U2N2Te in I4/mmm, (101) facet, 7.3 Å thin film
functional: DFT (r2SCAN)
electron work function: 2.52 eV

Pt5Rh4, (110) slab, approximately 12 Å thick, {100} in cubic notation
functional: DFT (r2SCAN)
electron work function: 5.50 eV

Sn4AuPt2, (0001) slab, ca. 9 Å thick, in the ordered crystal's own setting, outermost Sn sites occupied by Si
functional: WC
electron work function: 4.83 eV

ZnCuPd3 in Cmcm, (110) facet, 7.9 Å thin film
functional: vdW-DF-cx
electron work function: 4.85 eV